DFT results

formula & space group & theory & result \\
\hline
YAgSn2 & P4/mmm & r²SCAN & modulus of elasticity in shear 25.2 GPa; Young's modulus E 67.5 GPa; Poisson's ratio σ 0.34; mass per unit volume 7.68 g/cm3; bulk modulus 70.1 GPa; universal elastic anisotropy index 0.55 \\
La-Ru-Pd compound La$_{3}$RuPd$_{2}$ & Cmmm, No. 65 & r²SCAN & imaginary part of the interband dielectric function at 3 eV 12; imaginary part of the interband dielectric function at 5 eV 9.2 \\